Relaxed structures from a DFT study of Co at the Σ7 (321)[-111] symmetric tilt grain boundary in fcc Cu

They can include metastable forms and reference structures, such as a clean host or a free molecule. Learned potentials proposed many of the starting structures, and made any amorphous part.

A bicrystal and its third vector (CoCu199, net moment 1.9 μB), relaxed in r2SCAN:
200
Lattice="8.2576 -3.8621 0 8.2576 7.7243 -0.0012 -0.0013 -0.0026 24.4601" pbc="T T T"
Cu 5.228 -0.89 0.666
Cu 11.421 -0.891 0.665
Cu 9.357 2.971 0.664
Cu 15.55 2.971 0.665
Cu 9.485 0.565 1.05
Cu 13.613 4.428 1.049
Cu 3.291 0.565 1.051
Cu 7.42 4.427 1.05
Cu 9.485 -2.147 1.673
Cu 7.421 1.716 1.673
Cu 13.614 1.715 1.674
Cu 11.55 5.577 1.673
Cu 7.424 -0.761 1.847
Cu 5.359 3.101 1.847
Cu 11.553 3.1 1.846
Cu 9.488 6.962 1.846
Cu 7.423 -3.171 2.511
Cu 5.359 0.692 2.511
Cu 11.553 0.691 2.51
Cu 9.488 4.553 2.509
Cu 5.38 -1.773 3.017
Cu 3.315 2.088 3.017
Cu 9.508 2.089 3.016
Cu 7.444 5.95 3.017
Cu 3.279 -0.406 3.427
Cu 9.474 -0.405 3.427
Cu 7.408 3.457 3.427
Cu 13.602 3.457 3.426
Cu 1.228 0.927 3.961
Cu 7.422 0.927 3.96
Cu 5.358 4.789 3.962
Cu 11.551 4.789 3.959
Cu 7.431 -1.525 4.394
Cu 5.367 2.337 4.395
Cu 11.56 2.337 4.393
Cu 9.495 6.199 4.394
Cu 5.349 -0.137 4.905
Cu 11.544 -0.139 4.904
Cu 9.479 3.724 4.904
Cu 15.673 3.724 4.905
Cu 3.293 1.235 5.386
Cu 9.486 1.234 5.384
Cu 7.422 5.095 5.387
Cu 13.615 5.097 5.384
Cu 3.289 -1.25 5.832
Cu 9.481 -1.251 5.831
Cu 7.418 2.612 5.832
Cu 13.613 2.612 5.831
Cu 1.229 0.116 6.334
Cu 7.421 0.116 6.331
Cu 5.357 3.976 6.337
Cu 11.551 3.978 6.331
Cu 7.415 -2.354 6.821
Cu 5.349 1.508 6.821
Cu 11.544 1.509 6.819
Cu 9.479 5.37 6.82
Cu 5.355 -0.96 7.286
Cu 3.29 2.905 7.288
Cu 9.484 2.901 7.283
Cu 7.42 6.765 7.286
Cu 3.292 0.397 7.775
Cu 9.484 0.396 7.775
Cu 7.423 4.258 7.777
Cu 13.615 4.26 7.774
Cu 9.478 -2.09 8.21
Cu 7.411 1.77 8.208
Cu 13.606 1.772 8.21
Cu 11.542 5.635 8.208
Cu 7.421 -0.722 8.734
Cu 5.358 3.139 8.741
Cu 11.548 3.145 8.734
Cu 9.486 7.004 8.734
Cu 7.395 -3.158 9.276
Cu 5.331 0.7 9.275
Co 11.526 0.704 9.279
Cu 9.459 4.57 9.276
Cu 5.367 -1.766 9.628
Cu 3.302 2.092 9.63
Cu 9.491 2.099 9.623
Cu 7.433 5.961 9.629
Cu 3.283 -0.497 10.154
Cu 9.473 -0.499 10.159
Cu 7.413 3.366 10.159
Cu 13.603 3.367 10.153
Cu 1.212 0.92 10.548
Cu 7.404 0.921 10.546
Cu 11.536 4.785 10.547
Cu 5.353 4.787 10.55
Cu 7.519 -1.476 11.423
Cu 5.454 2.388 11.417
Cu 11.65 2.383 11.406
Cu 9.591 6.252 11.422
Cu 5.3 -0.191 11.706
Cu 11.492 -0.193 11.709
Cu 9.435 3.671 11.705
Cu 15.622 3.671 11.705
Cu 3.314 1.229 11.824
Cu 9.507 1.234 11.819
Cu 7.454 5.094 11.825
Cu 13.635 5.092 11.822
Cu 0.958 0.892 12.897
Cu 7.151 0.89 12.894
Cu 5.089 4.75 12.896
Cu 11.281 4.754 12.896
Cu 2.895 -0.564 13.286
Cu 9.09 -0.564 13.28
Cu 7.025 3.294 13.277
Cu 13.214 3.295 13.279
Cu 4.959 -1.716 13.905
Cu 2.894 2.145 13.907
Cu 9.088 2.144 13.904
Cu 7.021 6.008 13.905
Cu 7.019 -3.103 14.079
Cu 4.956 0.76 14.079
Cu 11.15 0.758 14.083
Cu 9.085 4.621 14.078
Cu 7.022 -0.693 14.74
Cu 4.957 3.169 14.74
Cu 11.149 3.169 14.739
Cu 9.084 7.031 14.74
Cu 9.065 -2.09 15.247
Cu 7.001 1.772 15.246
Cu 13.193 1.772 15.246
Cu 11.13 5.635 15.248
Cu 2.906 0.403 15.662
Cu 9.1 0.404 15.658
Cu 7.036 4.266 15.657
Cu 13.229 4.266 15.658
Cu 4.959 -0.928 16.192
Cu 11.151 -0.929 16.193
Cu 9.087 2.933 16.191
Cu 15.28 2.933 16.191
Cu 7.013 -2.338 16.626
Cu 4.949 1.524 16.626
Cu 11.142 1.524 16.626
Cu 9.078 5.386 16.624
Cu 0.836 0.135 17.137
Cu 7.03 0.136 17.135
Cu 4.965 3.998 17.135
Cu 11.158 3.998 17.134
Cu 2.894 -1.236 17.618
Cu 9.087 -1.236 17.616
Cu 7.023 2.626 17.615
Cu 13.216 2.626 17.616
Cu 2.897 1.249 18.065
Cu 9.091 1.249 18.063
Cu 7.026 5.111 18.062
Cu 13.219 5.111 18.062
Cu 4.958 -0.117 18.564
Cu 11.151 -0.117 18.564
Cu 9.087 3.745 18.563
Cu 15.28 3.745 18.563
Cu 7.03 -1.51 19.051
Cu 4.966 2.352 19.051
Cu 11.159 2.352 19.051
Cu 9.095 6.214 19.051
Cu 9.089 -2.905 19.516
Cu 7.025 0.957 19.515
Cu 13.219 0.958 19.516
Cu 11.154 4.819 19.515
Cu 2.895 -0.399 20.008
Cu 9.088 -0.399 20.006
Cu 7.024 3.464 20.006
Cu 13.217 3.464 20.006
Cu 4.968 -1.773 20.44
Cu 2.903 2.09 20.441
Cu 9.096 2.089 20.439
Cu 7.032 5.952 20.439
Cu 7.023 -3.143 20.967
Cu 4.959 0.719 20.967
Cu 11.152 0.719 20.966
Cu 9.088 4.582 20.967
Cu 7.05 -0.707 21.506
Cu 4.985 3.155 21.505
Cu 11.178 3.155 21.505
Cu 9.114 7.017 21.506
Cu 9.079 -2.1 21.856
Cu 7.014 1.762 21.856
Cu 13.208 1.763 21.857
Cu 11.144 5.625 21.856
Cu 2.905 0.493 22.388
Cu 9.098 0.493 22.386
Cu 7.034 4.355 22.386
Cu 13.227 4.356 22.387
Cu 4.974 -0.925 22.778
Cu 11.167 -0.925 22.776
Cu 9.103 2.937 22.776
Cu 15.296 2.937 22.776
Cu 6.922 -2.391 23.654
Cu 4.858 1.471 23.654
Cu 11.051 1.471 23.651
Cu 8.986 5.332 23.652
Cu 0.885 0.185 23.935
Cu 7.079 0.186 23.934
Cu 5.014 4.048 23.934
Cu 11.207 4.047 23.933
Cu 2.872 -1.237 24.052
Cu 9.066 -1.236 24.051
Cu 7.001 2.626 24.051
Cu 13.194 2.626 24.052

A bicrystal and its third vector (CoCu49, net moment 1.9 μB), relaxed in r2SCAN:
50
Lattice="4.1288 3.8621 -0.0019 -2.0644 3.8621 -0.0003 -0.0067 -0.0052 24.4478" pbc="T T T"
Cu 1.102 6.821 0.664
Cu 1.233 4.417 1.048
Cu 1.236 1.705 1.672
Cu -0.827 3.091 1.842
Cu 3.303 4.545 2.506
Cu 1.258 5.943 3.013
Cu 1.222 3.45 3.422
Cu -0.828 4.784 3.959
Cu -0.818 2.334 4.389
Cu 3.293 3.721 4.898
Cu 1.236 5.096 5.38
Cu 1.232 2.612 5.825
Cu -0.831 3.981 6.33
Cu 3.292 5.372 6.813
Cu 1.232 6.769 7.281
Cu 1.232 4.264 7.767
Cu 1.223 1.781 8.206
Cu -0.833 3.152 8.731
Co 3.271 4.574 9.273
Cu 1.24 5.965 9.624
Cu 1.221 3.374 10.153
Cu -0.84 4.793 10.548
Cu -0.739 2.388 11.394
Cu 3.238 3.674 11.704
Cu 1.26 5.1 11.825
Cu 0.946 0.902 12.892
Cu 0.809 3.305 13.275
Cu 0.807 6.015 13.901
Cu 2.872 4.627 14.075
Cu -1.258 3.175 14.731
Cu 0.788 1.778 15.241
Cu 0.822 4.269 15.653
Cu 2.875 2.937 16.188
Cu 2.865 5.388 16.617
Cu -1.248 3.999 17.127
Cu 0.811 2.625 17.608
Cu 0.815 5.11 18.055
Cu 2.876 3.742 18.557
Cu -1.244 2.348 19.043
Cu 0.816 0.952 19.506
Cu 0.815 3.458 19.997
Cu 0.824 5.944 20.431
Cu 2.879 4.573 20.959
Cu -1.223 3.146 21.494
Cu 0.807 1.753 21.845
Cu 0.825 4.343 22.377
Cu 2.894 2.924 22.766
Cu 2.78 5.323 23.636
Cu -1.195 4.034 23.92
Cu 0.791 2.611 24.041
